Computed values

Within DFT (PBEsol), a (110)-oriented surface of disilicon dinitride oxide (Si2N2O) (Cmc21, no. 36) (14.1 Å film) is found to have a valence band maximum below the vacuum level of 6.76 eV. Within HSE06@PBE, the (100) surface of monoclinic InGaO3 (C2/m) (19.0 Å film) is found to have a valence band maximum below the vacuum level of 7.92 eV. Within PBE0@PBE, a 2D slab of SnGeBi4Te8 (C2/m, no. 12) (1 layer) is found to have a valence band maximum below the vacuum level of 5.45 eV. Within PBEsol+D3, a 2D slab of Al2SeS (R3m, no. 160) (2 layers) (remark: doubtful) is found to have a valence band maximum below the vacuum level of 5.76 eV. Within r2SCAN+D3(BJ), a 2D slab of BiAsSe2Te (R3m, no. 160) (3 layers) (remark: doubtful) is found to have a valence band maximum below the vacuum level of 5.67 eV. Within DFT (PBEsol), the (11-20) surface of Cd3S2Se (P3m1) (6.4 Å film) is found to have a valence band maximum below the vacuum level of 5.87 eV. Within DFT (PBE), the (001) surface of NaLuO2 (I41/amd) (10.1 Å film) is found to have a valence band maximum below the vacuum level of 4.36 eV. A 2D slab of PtSnS4 (P2/m, no. 10) (1 layer) was studied in HSE06@PBE, where its valence band maximum below the vacuum level equals 6.69 eV.